First-principles data

Q: What does rev-vdW-DF2 give for solid Ti(C6H10NO2)2(OtBu)2 (C6H10NO2 has SMILES CC([O-])=CC(=O)N(C)C) (2 formula units per primitive cell of the C2/c molecular crystal)?
A: The lowest zone-centre optical phonon wavenumber is 25 cm⁻¹.